DFT results

## Sr₆ScAl(BO₃)₆ (R3̄, rhombohedral)
r²SCAN results
net moment: 0.0 μB/atom